Computed values

| Crystal | Case | Method | Remark | Height of O above the clean surface's top atoms [Å] | Distance from O to the nearest Ru [Å] | Distance from O to the nearest O [Å] | Distance from O to the nearest other O of the layer [Å] | Bader charge of O [e] |
|---|---|---|---|---|---|---|---|---|
| transition-state structure for O diffusing into the Ru(10-10) slab | end states: most stable surface site and most stable subsurface site down to 2.15 Å, moving atom: the most weakly adsorbed of 7 O per cell (10.1 nm⁻²), others remain adsorbed | rev-vdW-DF2 | the saddle leads to a state with another adatom moved | 0.13 | 1.89 | 2.33 | 2.33 | -0.88 |